## Mo(CO)₆ adsorbed on hydroxylated m-HfO₂(-111), 2.3 terminal + 2.3 bridging OH nm⁻², molecularly adsorbed at 0.76 per nm²
r²SCAN+rVV10 results
remark: a bond of the surface opens
length of the shortest adsorbate-to-surface O-Hf bond: 2.22 Å
length of the shortest adsorbate-to-surface C-O bond: 1.32 Å
d$_{min}$(H···O) for O-H···O hydrogen bonds donated by the surface: 2.09 Å
largest Mo-C bond length change upon adsorption: 0.159 Å
largest C-O bond length change upon adsorption: 0.138 Å